[r2SCAN] InGaZnO₄ (amorphous), O atom (bonded to 1 In and 3 Zn; 3.80 Å from the defect) at interstitial H (charge -1; as a hydroxyl; nearest metals Zn at 2.4 Å, Ga at 2.4 Å, Zn at 2.7 Å, In at 3.1 Å and In at 3.3 Å) (remark: not checked against measurements; a learned potential made the glass; metals trap two of the electrons, and in HSE06 such forms are almost never as stable as charge +1; includes a lasting rearrangement of the glass; without the cell's charged background, about 0.2 eV higher per unit of positive charge; with the core hole its sign may differ): initial-state O 1s binding-energy shift (relative to its element's mean in the defect-free film) = -0.19 eV, initial-state O 1s binding-energy shift (relative to the same atom without the defect) = -0.08 eV